DFT results

When the reaction [C4H10O3P]* + Ru(tmm)(CO)3 → [C4H10O3P]Ru(tmm)(CO)2* + CO (Ru(tmm)(CO)3 = tricarbonyl(trimethylenemethane)ruthenium) at a full inhibitor layer of butylphosphonic acid (bound by BuPO3H2 + OH* → PC4H10O3* + H2O; 3.4 per nm²), less one molecule per cell, on amorphous TiO2 with 4.1 OH per nm² (1.46 nm² cell, gas at 10 Pa) is calculated with transition-state theory on HSE06-D3(BJ)//r2SCAN+rVV10 (remark: not checked against measurements; a lower path may exist; a spectator ligand has slipped on or left its metal; from a constrained structure, not a true saddle; one patch of a glass that a learned potential made; the constraint may raise the top; the reference layer relaxed to a lower form; the true top may be higher; with estimated vibrations), the Arrhenius activation energy Ea with the adsorbed state as initial state, T = 250 °C is 1.93 eV, the log10 of the forward rate constant from the adsorbed state (s⁻¹) at 250 °C is -5.8 and the log10 of the reaction probability per surface collision at 250 °C is -19.1.